| Formula | Symmetry | System | Method | Remark | Result |
|---|---|---|---|---|---|
| Ga3AlP4 | P-43m, no. 215 | substitutional lithium on the gallium site, ordered alloy, under the most favorable growth conditions for the defect, Δμ_Li = -1.19 eV and Δμ_Ga = -0.94 eV relative to the elemental phases | r2SCAN with HSE06 band edges | not checked against measurements | formation energy in the -1 charge state with the Fermi level at the valence band maximum 2.98 eV; formation energy in the -2 charge state with the Fermi level at the valence band maximum 3.74 eV; defect formation enthalpy with the Fermi energy at midgap 1.45 eV |
| HfZrO4 | P-1, no. 2 | substitutional platinum on the hafnium site, ordered alloy | DD-RSH-CAM | spin-orbit coupling matters here, and is left out; less sure for a partly filled d or f shell | (1+/0) defect level above the top of the valence band 1.63 eV; (1+/0) defect level below the bottom of the conduction band 4.90 eV; (0/2-) defect level above the top of the valence band 3.50 eV; (0/2-) defect level below the bottom of the conduction band 3.03 eV; (2-/4-) defect level above the top of the valence band 5.39 eV; (2-/4-) defect level below the bottom of the conduction band 1.14 eV |
| amorphous gallium-zinc oxide (5:1 Ga:Zn) | - | Ga atom (with a share of the trapped electrons; neighbours O at 1.84, 1.97 and 1.98 Å; nearest metal Ga at 2.41 Å; 3.88 Å from the defect) at interstitial H (charge -1; as a hydroxyl; nearest metals Ga at 2.4 Å, Ga at 2.6 Å, Ga at 2.7 Å, Zn at 3.0 Å and Ga at 3.2 Å) | LAK on r2SCAN geometries | such values missed their lab check; a learned potential made the glass; metals trap two of the electrons | NQCC C_Q for Ga-71 -33.7 MHz; η (EFG) 0.51 |
| amorphous gallium-zinc oxide (1:1 Ga:Zn) | - | Zn atom (with a share of the trapped electrons; neighbours O at 1.94, 1.94 and 2.03 Å; nearest metal Ga at 2.36 Å; 5.75 Å from the defect) at interstitial H (charge -1; as a hydroxyl; nearest metals Ga at 2.4 Å, Zn at 2.5 Å, Zn at 2.5 Å, Ga at 2.8 Å and Ga at 3.0 Å) | LAK ΔSCF on r2SCAN geometries | not checked against measurements; a learned potential made the glass; metals trap two of the electrons; without the cell's charged background, about 0.2 eV higher per unit of positive charge | Zn 2p core-level binding energy shift relative to the Zn average in the defect-free film -0.74 eV |
| a-SiO2 with a free-OH surface coverage of 1.4 groups/nm² | - | etch step (*O)3SiF + H2O(g) → (*O)2SiF(OH) + *OH (H2O breaking the Si-O back bond), Si site, starting coordination 1 F (1.58 Å) + 3 O (1.63, 1.63, 1.65 Å), rupture of the 1.65 Å bond, lateral cell area 1.45 nm² | r2SCAN+rVV10 | not checked against measurements; one patch of a glass that a learned potential made; one site of one small amorphous model; the surface is metastable, as it has a lower form | reactant adsorption energy (negative if bound) -0.95 eV; product energy relative to the separated reactants -1.88 eV |
| splitting of the Si–Si bond of the Si model cluster SiF3-SiF3 on reaction with the HF2⁻ anion under aqueous conditions | - | associative pathway, 3 additional explicit waters, etchant concentration 1 mol/L | ωB97M-V/SMD//B3LYP-D4 | this method missed its lab check; in ωB97M-V/SMD it lies below a neighboring minimum, so is no barrier from that side | Gibbs energy ΔG of the 2-fold H-transfer transition state TS4 referenced to the separate reactants at 25 °C -63.4 kJ mol⁻¹ |
| NbAl3 | I4/mmm, no. 139 | neutral aluminum vacancy | PBEsol on r2SCAN geometries | not checked against measurements | E_f (bulk Al reference) 2.29 eV |
| bare Ge(001)-(2×1) surface, biaxial strain −3.0% | - | reaction Si2H6(g) → SiH3* + SiH3* (dissociative adsorption; the two halves go to the two atoms of one dimer) at whichever two nearby dimer atoms give the lowest path (bare Ge and bare Ge), slab model with a 2.41 nm² lateral cell | rev-vdW-DF2//r2SCAN+rVV10 | not checked against measurements | adsorption energy before reaction (negative if bound) -0.45 eV; reaction energy from separated reactants to product -1.57 eV |
| fluorine substituting for oxygen in amorphous InGaZnO4 | - | on a threefold-coordinated O site with Ga (1.89, 1.89 Å) and In (2.20 Å) neighbors in the pristine host | HSE06 (relaxed in HSE06) | a learned potential made the glass; not checked against measurements; one site in one model; includes a lasting rearrangement of the glass | Fermi level, counted upwards from the conduction band minimum, at which the ion takes two electrons and parts into a neutral O vacancy and a distant ion (charge +1) 0.73 eV |
| rhombohedral Bi2Se3 | - | platinum interstitial defect | r2SCAN+rVV10 with HSE06 band edges | a lower state may be missing; spin-orbit coupling matters here, and is left out; less sure for a partly filled d or f shell; this method missed its lab check | (2+/0) defect level above the top of the valence band 0.34 eV; (2+/0) defect level below the bottom of the conduction band 0.47 eV |
| Si(100)-(2×1), with one NH2 and one H on each dimer, and every NH2 on the same side of the row | - | O atom (in O2Ru; bonded to Ru, and to 2 Si of the surface) of reacted RuO4 (split into ORu (on Si) and 3 × O (on Si)), coverage 0.85 per nm² | PBEsol ΔSCF on r2SCAN+rVV10 geometries | its lab check passed, but had no case like this; other products may be lower | O 1s core ionization energy (relative to the vacuum level of the surface with no adsorbate, calibrated using one experimental peak) 535.75 eV |
| first transition state in the aqueous oxidation of the Zn-Te bond of Zn(OH)(H2O)2-TeH (a cluster model of ZnTe) by H2O2 | - | 3 further explicit waters, etchant at 1 mol/L, multistep oxidation; at this point: Zn-O forms and H transfer | ωB97M-V/SMD//B3LYP-D4 | - | Zn-Te WBO (bond to leaving group) 0.42; intrinsic atomic orbital (IAO) charge on the Zn center 1.43 e; intrinsic atomic orbital (IAO) charge of the departing tellurium -0.59 e; WBI(Zn–O, forming) 0.05 |
| cubic BN | - | substitutional cobalt on the boron site, charge +1, spin 1/2, about Cs symmetry, nucleus: Co with 4 N at 1.74 to 1.75 Å, part of the defect and with the most spin | DD-PBE0 on HSE06 geometries | - | ∫(ρ↑ − ρ↓) dV over the atom's Voronoi cell 0.822 electrons |
| oxygen interstitial near the heterointerface of an amorphous Al2O3 film on amorphous InGa3Zn2O8 | - | 2.4 Å deep in the a-Al2O3 layer measured from interface 1, with bonds to 3 Al and 1 O when charged 0, and to 4 Al when charged -2 | hybrid DFT (HSE06) | one site in one model; this method missed its lab check | isotropic O-17 hyperfine coupling constant of the atom with the largest spin density, charge state -1 -49.7 MHz |
| bare GaAs (110) substrate | - | surface As atom (bonded to 3 Ga, and to Ta of the adsorbate; 0.2 Å below the adsorbate-free surface's top heavy atom) beside intact adsorbed TaCl5, coverage = 0.74/nm2 | PBEsol ΔSCF on r2SCAN+rVV10 geometries | its lab check passed, but had no case like this; its calibration, in a metal, may not carry over | As 3d5/2 core ionization energy (relative to the vacuum level of the surface with no adsorbate, calibrated using one experimental peak) 45.89 eV |
| hydroxylated rutile SnO2(110) with 4.7 terminal OH and 4.7 bridging OH per nm² | - | reaction O-Sn(tBu)(NMe2)2* + H2O → O-Sn(tBu)(NMe2)(OH)* + HNMe2 (co-reactant's ligand exchange; following O-H* + Sn(tBu)(NMe2)3 → O-Sn(tBu)(NMe2)2* + HNMe2; the grafted Sn is bonded to one O of the surface), slab model with a 1.29 nm² lateral cell | HSE06-D3(BJ)//r2SCAN+rVV10 | r2SCAN+rVV10 missed its lab check on barriers; a lower path may exist; sensitive to the slab's thickness | forward reaction barrier from the adsorbed state 0.67 eV; E_TS − E(separated reactants) 0.00 eV |
| H-terminated In0.5Ga0.5P(001) with 2×2 periodicity | - | band of the symmetric P-H stretch of PH2 bonded to P (one mode per cell) at the reacting site after the step PH3(g) + H* → PH2* + H2(g) (at a surface P atom; with one H on each dimer), computational cell 1.3 nm² in area | r2SCAN+rVV10 | not checked against measurements; the product may have lower forms | IR intensity per cell from the dynamic dipole normal to the surface 8.0 km/mol |
| N on Si's site near the interface of pseudomorphic Si0.75Ge0.25 on Si(001) | - | 7.2 Å into the Si from interface 1, at a site bonded to 4 Si, Fermi level at the VBM of Si0.75Ge0.25, against N2 molecules and Si | DFT (r2SCAN) | one site in one model; not checked against measurements | ΔH_f (q = +1) 1.51 eV; ΔH_f (q = 0) 1.43 eV; ΔH_f (q = -1) 1.85 eV |
| gas-phase dissociation BMe2(CH2Ph)⁺ → BMe2⁺ + CH2Ph | - | - | ωB97M-V//ωB97X-D3(BJ) | not checked against measurements | dissociation energy at 0 K 1.62 eV |
| surface reaction SiH(CH3)3* → SiH(CH3)2* + CH3* on the (111) facet of Ir precovered with 3.1 acac nm⁻² | - | 1.61 nm² cell, acac: acetylacetonate | harmonic transition-state theory on RPBE//rev-vdW-DF2 | the layer has a lower arrangement that the search missed; the layer rearranges into a lower form than its reference; the search may have missed a lower arrangement of the layer; the barrier may be too low, as DFT didn't follow the whole path; may be too fast, as any rise to the separated fragments isn't counted; the reactant is unbound in this method, so this means little | log10 of the forward rate constant in s⁻¹ at 200 °C -25.4; log10 of the forward rate constant in s⁻¹ at 300 °C -18.9; log10 of the forward rate constant in s⁻¹ at 400 °C -14.4 |
| α-Al2O3 | R-3c, no. 167 | substitutional sodium on the aluminum site, charge 0, spin 1, about C1 symmetry, nucleus: Al with 6 O at 1.81 to 2.02 Å, 1.88 Å from the atom with the most spin, mean of 2 alike | r2SCAN on HSE06 geometries | - | aluminum-27 nuclear quadrupole coupling eQV_zz/h -5.13 MHz; ∫(ρ↑ − ρ↓) dV over the atom's Voronoi cell -0.006 electrons |
| rhombohedral LaAlO3 | R-3c, no. 167 | substitutional platinum on the lanthanum site | G0W0@r2SCAN + r2SCAN relaxation energies | spin-orbit coupling matters here, and is left out; less sure for a partly filled d or f shell; r2SCAN misplaces the host's 4f levels; the host's gap may be too narrow; not converged with the cell's size; not checked against measurements | (1+/0) defect level above the top of the valence band 1.39 eV; (0/1-) defect level above the top of the valence band 2.70 eV; (1-/2-) defect level above the top of the valence band 3.38 eV; (2-/3-) defect level above the top of the valence band 4.71 eV |
| MgO | Fm-3m | Co on Mg's site, net spin 2 μB at charge +1 and 3 μB at charge 0, in a metastable form at charge +1 | hybrid DFT (HSE06) | a lower electronic state was found; such barriers missed their lab check, and real ones can be far lower | classical e⁻ capture barrier (CCD curve crossing, q_initial = +1) 1.86 eV; Marcus barrier for conduction-band electron capture by the +1 charge state 2.33 eV; Marcus activation energy for hole capture by the defect in charge state 0 0.00 eV |
| TaN(100) (cubic, clean, distorted) | - | surface Ta atom (bonded to 5 N, and to Co of the adsorbate; 0.6 Å below the adsorbate-free surface's top heavy atom; one of 2 alike) beside intact adsorbed CoCp2, coverage = 0.65/nm2 | r2SCAN ΔSCF on r2SCAN+rVV10 geometries | its lab check passed, but had no case like this; the thin slab distorts; the surface is metastable, as it has a lower form; partly dissociated, with a bond stretched by over 18%; the slab is probably too thin, so it may be 0.4 eV off; its calibration, in a metal, may not carry over | Ta 4f7/2 BE (vs. E_F, one-point calibration to experiment) 23.85 eV |